{"formula": "LaSeS (111) surface", "sg": "Pnma", "xc": "r2SCAN", "surface energy [J/m2]": 0.55}
{"formula": "Sc3Se4 (100) surface", "sg": "Pm-3m", "xc": "r2SCAN+rVV10", "surface energy [J/m2]": 0.66}
{"formula": "Nb3CuO8 (001) surface", "sg": "P2_1/c", "xc": "r2SCAN", "surface energy [J/m2]": 0.72}
{"formula": "HfGeBr4Cl2 (010) surface", "sg": "Cm", "xc": "r2SCAN", "surface energy [J/m2]": 0.02}
{"formula": "AlIn2Sb3 (110) surface", "sg": "I-4m2", "xc": "r2SCAN+rVV10", "surface energy [J/m2]": 0.75}
{"formula": "NbNOF6 (01-12) surface", "sg": "R3", "xc": "r2SCAN+rVV10", "surface energy [J/m2]": 0.11}
{"formula": "Zn4Rb3As4Br (102) surface", "sg": "Amm2", "xc": "r2SCAN", "remark": "perhaps lowered by a distortion", "surface energy [J/m2]": 0.30}
{"formula": "TaCu2AgTe4 (100) surface", "sg": "P-42m", "xc": "r2SCAN+rVV10", "surface energy [J/m2]": 0.51}
{"formula": "NaCl-type germanium arsenide (331) surface", "xc": "PBEsol", "surface energy [J/m2]": 0.67}
{"formula": "Cr3Li8Si6F6 (110) surface", "sg": "I4/mmm", "xc": "r2SCAN", "surface energy [J/m2]": 0.87}
{"formula": "Rh3BiS6 (0001) surface", "sg": "P-31c", "xc": "r2SCAN", "surface energy [J/m2]": 0.39}
{"formula": "Ga3Na2N3H2 (11-20) surface", "sg": "R3m", "xc": "r2SCAN", "surface energy [J/m2]": 1.35}
{"formula": "Ca6CuSn2N", "sg": "Fm-3m", "case": "(110) surface", "xc": "r2SCAN", "remark": "may be polar", "surface energy [J/m2]": 0.80}
{"formula": "CaSrNaGeN3 (001) surface", "sg": "C2/m", "xc": "r2SCAN", "remark": "may be polar", "surface energy [J/m2]": 1.77}
{"formula": "Ba2Si3Te2O12 (110) surface", "sg": "Fdd2", "xc": "r2SCAN", "remark": "may be polar", "surface energy [J/m2]": 0.90}
{"formula": "Cs3AsTe3 (100) surface", "sg": "P2_13", "xc": "r2SCAN+rVV10", "surface energy [J/m2]": 0.19}
{"formula": "ordered Cd0.5Zn0.5I2 (100) surface", "sg": "I4_1cd", "xc": "r2SCAN", "surface energy [J/m2]": 0.11}
{"formula": "LaAlO3 (lanthanum aluminate)", "sg": "Imma", "case": "(121) facet", "xc": "r2SCAN", "surface energy [J/m2]": 1.50}
{"formula": "InSb3O6 (001) surface", "sg": "P2_1", "xc": "r2SCAN+rVV10", "surface energy [J/m2]": 0.34}
{"formula": "thortveitite (scandium disilicate)", "sg": "C2/m", "case": "(110) facet", "xc": "r2SCAN+rVV10", "surface energy [J/m2]": 1.21}
{"formula": "MgAuZn", "sg": "P4/nmm", "case": "(111) surface", "xc": "r2SCAN", "surface energy [J/m2]": 0.77}
{"formula": "BiAl2InSb2 (01-13) surface", "sg": "P3m1", "xc": "r2SCAN+rVV10", "remark": "perhaps lowered by a distortion", "surface energy [J/m2]": 0.64}
{"formula": "LaSiSb (041) surface", "sg": "Cmcm", "xc": "r2SCAN", "surface energy [J/m2]": 0.80}
{"formula": "Sc3S4 (201) surface", "sg": "C2/m", "xc": "r2SCAN", "surface energy [J/m2]": 0.59}
{"formula": "pyrite-type manganese diselenide (111) surface", "xc": "r2SCAN", "surface energy [J/m2]": 0.73}
{"formula": "Ag2Mg7Cd4I18Br6", "sg": "P312", "case": "(2-1-11) surface", "xc": "r2SCAN+rVV10", "surface energy [J/m2]": 0.22}
{"formula": "Ni3Ge4 (001) surface", "sg": "C2/m", "case": "nonmagnetic calculation", "xc": "r2SCAN", "surface energy [J/m2]": 1.27}
{"formula": "NF3 (nitrogen trifluoride)", "sg": "P-3", "case": "(11-20) facet", "xc": "r2SCAN+rVV10", "remark": "perhaps lowered by a distortion", "surface energy [J/m2]": 0.08}
{"formula": "HgAs2 (010) surface", "sg": "Pna2_1", "xc": "r2SCAN", "surface energy [J/m2]": 0.36}
{"formula": "TlPO3 (thallium metaphosphate)", "sg": "P-42_1c", "case": "(001) facet", "xc": "r2SCAN", "surface energy [J/m2]": 0.08}
{"formula": "NiCoB (011) surface", "sg": "Fmmm", "xc": "r2SCAN", "surface energy [J/m2]": 2.61}
{"formula": "WLu2O6 (013) surface", "sg": "P2/c", "xc": "r2SCAN", "remark": "may be polar", "surface energy [J/m2]": 1.25}